Simulation summary

Compound & System & Theory & Remark & Result \\
\hline
B in place of Ge at the interface of NiGe(212) on Ge(001) & 0.78×10¹⁴ per cm² & r2SCAN & the contact is strongly strained; an idealized interface; this method failed its lab check & segregation energy from bulk Ge -0.23 eV; E_seg (relative to bulk NiGe) -0.57 eV \\
Zr in place of Ni at the interface of NiSi(100) on Si(111) & 0.65×10¹⁴ per cm² & r2SCAN & another sort of site lies lower; the contact is strongly strained; an idealized interface; this method failed its lab check & E_seg (relative to bulk NiSi) -1.23 eV \\
Cl as an interstitial at the interface of Ge on Si0.25Ge0.75(001) & 1.59×10¹⁴ per cm² & HSE06 & another sort of site lies lower; the alloy is an ordered stand-in & E_seg (relative to bulk Si0.25Ge0.75) -0.03 eV; segregation energy from bulk Ge -0.18 eV; energy to move the impurity from the Si0.25Ge0.75 interior to the germanium interior 0.15 eV \\
Mg in place of Ge at the interface of GaAs on Ge(110) & 1.46×10¹⁴ per cm² & HSE06 & - & segregation energy from bulk Ge -0.42 eV \\
N substituting for C at the Ti(0001)/4H-SiC(0001) interface & incorporated dose: 0.76x10^14 at/cm2 & r2SCAN & the reference site may not be converged; an idealized interface; this method failed its lab check on Si and Ge & interface segregation energy relative to bulk 4H-SiC -0.97 eV \\
Sc in place of Al or Ga at the interface of Al0.25Ga0.75As on GaAs(001) & 0.78×10¹⁴ per cm² & r2SCAN & - & E_seg (relative to bulk GaAs) -0.06 eV; E_seg (relative to bulk Al0.25Ga0.75As) 0.00 eV; shift of the VBO and CBO (Al0.25Ga0.75As − GaAs) 0.00 eV \\
NiSi(010) film on Si(001) substrate, Ru on the Ni site at the interface & incorporated dose: 1.69x10^14 at/cm2 & HSE06 & an idealized interface; the same calculation in r2SCAN failed its lab check & E_seg (relative to bulk NiSi) -0.34 eV; change in n-type Schottky barrier height (doped − undoped) 0.12 eV \\
substitutional P at the SiO2/Si(001) interface, Si site, rough interface model & incorporated dose: 0.84x10^14 at/cm2 & r2SCAN & another sort of site lies lower; a nearly equal site gives another shift; an idealized interface; this method failed its lab check & segregation energy from bulk Si -0.10 eV \\
N in place of Si at the interface of SiO2 on Si(001), model with a dimer & 1.69×10¹⁴ per cm² & HSE06 & another sort of site lies lower; a lone dopant may differ; an idealized interface; this method failed its lab check & segregation energy from bulk Si -1.11 eV; electron potential energy step due to the dopant, SiO2 side minus Si side -0.04 eV \\
GeO2 on Ge(111) with Al incorporated on Ge sites at the interface & incorporated dose: 1.79x10^14 at/cm2 & r2SCAN & a nearly equal site gives another shift; an idealized interface; this method failed its lab check & segregation energy from bulk Ge -3.04 eV \\
Ge(111)/NiGe(101) heterointerface with Bi atoms occupying Ge sites & incorporated dose: 1.79x10^14 at/cm2 & HSE06 & the reference site may not be converged; an idealized interface; the same calculation in r2SCAN failed its lab check & segregation energy from bulk Ge -1.39 eV; E_seg (relative to bulk NiGe) -0.95 eV; energy to move the dopant from the germanium interior to the NiGe interior -0.44 eV \\
Ti5Si3(0001)//Si0.5Ge0.5(111) interface, P on Ge/Si site & incorporated dose: 1.88x10^14 at/cm2 & HSE06 & another sort of site lies lower; the contact is strongly strained; the reference site may not be converged; an idealized interface; the same calculation in r2SCAN failed its lab check & E_seg (relative to bulk Si0.5Ge0.5) -2.16 eV; E_seg (relative to bulk Ti5Si3) -0.78 eV; impurity energy difference (Ti5Si3 bulk minus Si0.5Ge0.5 bulk) -1.38 eV \\
B_Si at the Ti3SiC2(0001)/4H-SiC(0001) interface & incorporated dose: 3.05x10^14 at/cm2 & r2SCAN & the reference site may not be converged; a lone dopant may differ; an idealized interface; this method failed its lab check on Si and Ge & interface segregation energy relative to bulk 4H-SiC -1.82 eV; E_seg (relative to bulk Ti3SiC2) -1.11 eV; partition energy, bulk Ti3SiC2 minus bulk 4H-SiC -0.72 eV \\
Al in place of Si at the interface of ScSi(010) on Si(001) & 1.69×10¹⁴ per cm² & r2SCAN & a nearly equal site gives another shift; the reference site may not be converged; a lone dopant may differ; an idealized interface; this method failed its lab check & segregation energy from bulk Si -1.08 eV; E_seg (relative to bulk ScSi) -0.95 eV; energy to move the dopant from the silicon interior to the ScSi interior -0.13 eV \\
F as an interstitial at the interface of In0.5Al0.5P on In0.5Ga0.5P(001) & 1.55×10¹⁴ per cm² & r2SCAN & - & E_seg (relative to bulk In0.5Ga0.5P) -0.63 eV; E_seg (relative to bulk In0.5Al0.5P) -0.06 eV; impurity energy difference (In0.5Al0.5P bulk minus In0.5Ga0.5P bulk) -0.57 eV \\
Ti-site La at the interface of TiSi2(111) (C54 structure) with silicon (001) & incorporated dose: 1.12x10^14 at/cm2 & r2SCAN & a lone dopant may differ; an idealized interface; this method failed its lab check & interface segregation energy relative to bulk C54-TiSi2 -4.57 eV; change in n-type Schottky barrier height (doped − undoped) -0.08 eV \\
lead occupying germanium or silicon sites at the interface of silicon grown on (001)-oriented Si0.75Ge0.25 & incorporated dose: 1.66x10^14 at/cm2 & r2SCAN & the alloy is an ordered stand-in & E_seg (relative to bulk Si0.75Ge0.25) -0.02 eV; segregation energy from bulk Si -0.03 eV; energy to move the impurity from the Si0.75Ge0.25 interior to the silicon interior 0.01 eV; change in the band offsets of Si relative to Si0.75Ge0.25 0.00 eV \\
Ge_Si at the PtSi(001)/Si(001) interface & incorporated dose: 0.84x10^14 at/cm2 & HSE06 & an idealized interface; the same calculation in r2SCAN failed its lab check & segregation energy from bulk Si -0.14 eV; E_seg (relative to bulk PtSi) -0.55 eV; energy to move the dopant from the silicon interior to the PtSi interior 0.41 eV; change in n-type Schottky barrier height (doped − undoped) -0.02 eV \\
Si0.5Ge0.5/Ge(001) heterojunction with H incorporated interstitially at the interface & incorporated dose: 0.78x10^14 at/cm2 & r2SCAN & the alloy is an ordered stand-in & segregation energy from bulk Ge -0.15 eV; E_seg (relative to bulk Si0.5Ge0.5) 0.04 eV \\
Si(111)/TiSi(001) heterointerface with B atoms occupying Si sites & incorporated dose: 0.49x10^14 at/cm2 & r2SCAN & another sort of site lies lower; the contact is strongly strained; the reference site may not be converged; an idealized interface; this method failed its lab check & segregation energy from bulk Si -0.43 eV; E_seg (relative to bulk TiSi) -0.81 eV \\
P substituting for Si at the C54-TiSi2(311)/Si(111) interface & incorporated dose: 1.3x10^14 at/cm2 & HSE06 & the contact is strongly strained; the reference site may not be converged; an idealized interface; the same calculation in r2SCAN failed its lab check & segregation energy from bulk Si -1.05 eV; interface segregation energy relative to bulk C54-TiSi2 -0.23 eV; dopant transfer energy from bulk Si to bulk C54-TiSi2 -0.82 eV \\
La in place of Ti at the interface of Ti3SiC2(0001) on 4H-SiC(0001) & 3.05×10¹⁴ per cm² & r2SCAN & a lone dopant may differ; an idealized interface; this method failed its lab check on Si and Ge & E_seg (relative to bulk Ti3SiC2) 0.53 eV; change in n-type Schottky barrier height (doped − undoped) 0.52 eV \\
Pd(001)/GaAs(001) interface with Ge on the Ga site & incorporated dose: 0.78x10^14 at/cm2 & r2SCAN & the reference site may not be converged; an idealized interface; this method failed its lab check on Si and Ge & E_seg (relative to bulk GaAs) -1.16 eV \\
interfacial H interstitial, TiSi(010) on Si(110) & incorporated dose: 1.59x10^14 at/cm2 & HSE06 & the contact is strongly strained; an idealized interface; the same calculation in r2SCAN failed its lab check & segregation energy from bulk Si -1.98 eV; E_seg (relative to bulk TiSi) -0.53 eV; energy to move the dopant from the silicon interior to the TiSi interior -1.45 eV \\